At the DFT (r2SCAN) level, the recoil ejection of Ge from the surface of clean Ge(100)-p(2×2) with buckled dimers (kick along the outward normal to the Ge atom, which has 4 Ge-Ge bonds to the surface and lies 1.62 Å below the highest atom, 1.28 nm² cell at 0 K) shows a mean length of its Ge-Ge bonds to the surface (before the kick) of 2.49 Å.